Simulation summary

DFT-r2SCAN run on ordered Ti0.5Zr1.5Si0.5Ge0.5 (space group No. 187) finished: energy of formation = -0.61 eV per atom